Simulation summary

- single gas-phase pair of neutral Ne and Cd atoms, lowest state found, E(AB) − E(A) − E(B): scalar-relativistic ωB97M-V (remark: not checked against measurements) interatomic potential energy U(r) at r = 1.8 Å 3.023 eV, interatomic potential energy U(r) at r = 2 Å 1.493 eV, interatomic potential energy U(r) at r = 2.2 Å 0.769 eV, interatomic potential energy U(r) at r = 2.4 Å 0.403 eV, interatomic potential energy U(r) at r = 2.6 Å 0.209 eV, interatomic potential energy U(r) at r = 2.8 Å 0.104 eV
- single gas-phase pair of neutral Al and Ar atoms, lowest state found, E(AB) − E(A) − E(B): scalar-relativistic ωB97M-V (remark: not checked against measurements) interatomic potential energy U(r) at r = 0.125 Å 11710.2 eV, interatomic potential energy U(r) at r = 0.15 Å 8560.6 eV, interatomic potential energy U(r) at r = 0.2 Å 4958.2 eV, interatomic potential energy U(r) at r = 0.25 Å 3117.9 eV, interatomic potential energy U(r) at r = 0.3 Å 2108.8 eV, interatomic potential energy U(r) at r = 0.35 Å 1520.6 eV
- single gas-phase pair of neutral Na and Cs atoms, lowest state found, E(AB) − E(A) − E(B): scalar-relativistic PBE0 (remark: not checked against measurements) interatomic potential energy U(r) at r = 2 Å 4.305 eV, interatomic potential energy U(r) at r = 2.2 Å 2.349 eV, interatomic potential energy U(r) at r = 2.4 Å 1.260 eV, interatomic potential energy U(r) at r = 2.6 Å 0.599 eV, interatomic potential energy U(r) at r = 2.8 Å 0.163 eV, interatomic potential energy U(r) at r = 3 Å -0.137 eV
- single gas-phase pair of neutral Sc and Cs atoms, lowest state found, E(AB) − E(A) − E(B): scalar-relativistic LDA (remark: not checked against measurements) interatomic potential energy U(r) at r = 2 Å 4.126 eV, interatomic potential energy U(r) at r = 2.2 Å 1.534 eV, interatomic potential energy U(r) at r = 2.4 Å 0.333 eV, interatomic potential energy U(r) at r = 2.6 Å -0.231 eV, interatomic potential energy U(r) at r = 2.8 Å -0.525 eV, interatomic potential energy U(r) at r = 3 Å -0.685 eV
- single gas-phase pair of neutral Si and Tl atoms, lowest state found, E(AB) − E(A) − E(B): scalar-relativistic ωB97M-V (remark: not checked against measurements) interatomic potential energy U(r) at r = 0.25 Å 10550.9 eV, interatomic potential energy U(r) at r = 0.3 Å 6774.0 eV, interatomic potential energy U(r) at r = 0.35 Å 4572.1 eV, interatomic potential energy U(r) at r = 0.4 Å 3192.7 eV, interatomic potential energy U(r) at r = 0.45 Å 2276.2 eV, interatomic potential energy U(r) at r = 0.5 Å 1654.6 eV
- an isolated pair of neutral Rb and Cs atoms, lowest electronic state found, relative to the separate atoms: scalar-relativistic PBE0 (remark: not checked against measurements) interatomic potential energy U(r) at r = 2.4 Å 3.459 eV, interatomic potential energy U(r) at r = 2.6 Å 1.940 eV, interatomic potential energy U(r) at r = 2.8 Å 1.090 eV, interatomic potential energy U(r) at r = 3 Å 0.581 eV, interatomic potential energy U(r) at r = 3.25 Å 0.183 eV, interatomic potential energy U(r) at r = 3.5 Å -0.078 eV
- an isolated pair of neutral Li and In atoms, lowest electronic state found, relative to the separate atoms: scalar-relativistic LDA (remark: not checked against measurements) interatomic potential energy U(r) at r = 2.4 Å -0.834 eV
- single gas-phase pair of neutral V and Sb atoms, lowest state found, E(AB) − E(A) − E(B): scalar-relativistic Hartree-Fock (remark: not checked against measurements) interatomic potential energy U(r) at r = 0.25 Å 11860.4 eV, interatomic potential energy U(r) at r = 0.3 Å 7628.2 eV, interatomic potential energy U(r) at r = 0.35 Å 5145.5 eV, interatomic potential energy U(r) at r = 0.4 Å 3608.8 eV, interatomic potential energy U(r) at r = 0.45 Å 2620.1 eV, interatomic potential energy U(r) at r = 0.5 Å 1945.3 eV
- single gas-phase pair of neutral Mg and Rh atoms, lowest state found, E(AB) − E(A) − E(B): scalar-relativistic LDA (remark: not checked against measurements) interatomic potential energy U(r) at r = 1.8 Å -0.089 eV, interatomic potential energy U(r) at r = 2 Å -1.732 eV, interatomic potential energy U(r) at r = 2.2 Å -2.253 eV
- single gas-phase pair of neutral Na and Ni atoms, lowest state found, E(AB) − E(A) − E(B): scalar-relativistic LDA (remark: not checked against measurements) interatomic potential energy U(r) at r = 1.6 Å 1.470 eV, interatomic potential energy U(r) at r = 1.8 Å -0.243 eV, interatomic potential energy U(r) at r = 2 Å -1.315 eV, interatomic potential energy U(r) at r = 2.2 Å -1.807 eV
- an isolated pair of neutral Ru and W atoms, lowest electronic state found, relative to the separate atoms: scalar-relativistic Hartree-Fock (remark: not checked against measurements; lacks spin-orbit coupling, which matters here) interatomic potential energy U(r) at r = 1.8 Å 5.077 eV, interatomic potential energy U(r) at r = 2 Å 2.456 eV
- single gas-phase pair of neutral C and Hf atoms, lowest state found, E(AB) − E(A) − E(B): scalar-relativistic Hartree-Fock (remark: not checked against measurements; lacks spin-orbit coupling, which matters here) interatomic potential energy U(r) at r = 1.4 Å 3.367 eV, interatomic potential energy U(r) at r = 1.5 Å 0.818 eV, interatomic potential energy U(r) at r = 1.6 Å -0.668 eV
- single gas-phase pair of neutral P and Sn atoms, lowest state found, E(AB) − E(A) − E(B): scalar-relativistic ωB97M-V (remark: not checked against measurements) interatomic potential energy U(r) at r = 2 Å -1.800 eV, interatomic potential energy U(r) at r = 2.2 Å -2.693 eV
- an isolated pair of neutral Mn and In atoms, lowest electronic state found, relative to the separate atoms: scalar-relativistic CCSD(T) (remark: not checked against measurements; less sure, as one determinant describes the pair poorly) interatomic potential energy U(r) at r = 1.4 Å 31.16 eV
- single gas-phase pair of neutral Ni and Rb atoms, lowest state found, E(AB) − E(A) − E(B): scalar-relativistic PBE0 (remark: not checked against measurements) interatomic potential energy U(r) at r = 0.25 Å 10536.0 eV, interatomic potential energy U(r) at r = 0.3 Å 6929.0 eV, interatomic potential energy U(r) at r = 0.35 Å 4584.2 eV, interatomic potential energy U(r) at r = 0.4 Å 3171.1 eV, interatomic potential energy U(r) at r = 0.45 Å 2279.5 eV, interatomic potential energy U(r) at r = 0.5 Å 1663.5 eV
- single gas-phase pair of neutral Mn and W atoms, lowest state found, E(AB) − E(A) − E(B): scalar-relativistic LDA (remark: not checked against measurements; lacks spin-orbit coupling, which matters here) interatomic potential energy U(r) at r = 1.6 Å -2.224 eV, interatomic potential energy U(r) at r = 1.8 Å -4.045 eV, interatomic potential energy U(r) at r = 2 Å -3.939 eV
- single gas-phase pair of neutral N and Kr atoms, lowest state found, E(AB) − E(A) − E(B): scalar-relativistic Hartree-Fock (remark: not checked against measurements) interatomic potential energy U(r) at r = 0.4 Å 1032.1 eV, interatomic potential energy U(r) at r = 0.45 Å 746.9 eV, interatomic potential energy U(r) at r = 0.5 Å 555.1 eV, interatomic potential energy U(r) at r = 0.6 Å 328.2 eV, interatomic potential energy U(r) at r = 0.7 Å 204.2 eV, interatomic potential energy U(r) at r = 0.8 Å 126.6 eV
- single gas-phase pair of neutral W and Os atoms, lowest state found, E(AB) − E(A) − E(B): scalar-relativistic r2SCAN (remark: not checked against measurements; lacks spin-orbit coupling, which matters here) interatomic potential energy U(r) at r = 1.8 Å -2.123 eV, interatomic potential energy U(r) at r = 2 Å -4.256 eV
- single gas-phase pair of neutral F and Si atoms, lowest state found, E(AB) − E(A) − E(B): scalar-relativistic CCSD(T) (remark: not checked against measurements) interatomic potential energy U(r) at r = 1.4 Å -5.041 eV
- single gas-phase pair of neutral Mg and Ba atoms, lowest state found, E(AB) − E(A) − E(B): scalar-relativistic CCSD(T) (remark: not checked against measurements) interatomic potential energy U(r) at r = 0.2 Å 11542.8 eV, interatomic potential energy U(r) at r = 0.25 Å 7130.8 eV, interatomic potential energy U(r) at r = 0.3 Å 4751.3 eV, interatomic potential energy U(r) at r = 0.35 Å 3282.8 eV, interatomic potential energy U(r) at r = 0.4 Å 2312.5 eV, interatomic potential energy U(r) at r = 0.5 Å 1249.5 eV
- single gas-phase pair of neutral Cr and As atoms, lowest state found, E(AB) − E(A) − E(B): scalar-relativistic MP2 (remark: not checked against measurements) interatomic potential energy U(r) at r = 1.6 Å 6.356 eV, interatomic potential energy U(r) at r = 1.8 Å 1.404 eV, interatomic potential energy U(r) at r = 2 Å -0.588 eV, interatomic potential energy U(r) at r = 2.2 Å -1.286 eV
- single gas-phase pair of neutral Ar and Cu atoms, lowest state found, E(AB) − E(A) − E(B): scalar-relativistic PBE0 (remark: not checked against measurements) interatomic potential energy U(r) at r = 0.2 Å 9818.8 eV, interatomic potential energy U(r) at r = 0.25 Å 6096.6 eV, interatomic potential energy U(r) at r = 0.3 Å 3924.5 eV, interatomic potential energy U(r) at r = 0.35 Å 2634.7 eV, interatomic potential energy U(r) at r = 0.4 Å 1847.7 eV, interatomic potential energy U(r) at r = 0.45 Å 1347.1 eV
- single gas-phase pair of neutral Kr and Ir atoms, lowest state found, E(AB) − E(A) − E(B): scalar-relativistic Hartree-Fock (remark: not checked against measurements; lacks spin-orbit coupling, which matters here) interatomic potential energy U(r) at r = 1.8 Å 8.708 eV, interatomic potential energy U(r) at r = 2 Å 4.471 eV, interatomic potential energy U(r) at r = 2.2 Å 2.496 eV, interatomic potential energy U(r) at r = 2.4 Å 1.413 eV, interatomic potential energy U(r) at r = 2.6 Å 0.899 eV, interatomic potential energy U(r) at r = 2.8 Å 0.636 eV
- single gas-phase pair of neutral Fe and Pt atoms, lowest state found, E(AB) − E(A) − E(B): scalar-relativistic Hartree-Fock (remark: not checked against measurements) interatomic potential energy U(r) at r = 0.7 Å 736.5 eV, interatomic potential energy U(r) at r = 0.8 Å 418.0 eV, interatomic potential energy U(r) at r = 0.9 Å 247.0 eV